When an O atom (bonded to 1 In, 1 Ga and 1 Zn; 3.62 Å from the defect) at interstitial H (charge -1; as H on metal; nearest metals In at 1.8 Å, Ga at 3.0 Å, Ga at 3.0 Å, In at 3.0 Å and Zn at 3.1 Å) in a-InGaZnO4 at a low density of 4.75 g/cm³ is calculated with r2SCAN (remark: such values missed their lab check; a learned potential made the glass; usually not the lowest form at this charge), the ¹⁷O quadrupolar coupling constant C_Q is -4.31 MHz and the EFG asymmetry parameter η is 0.89.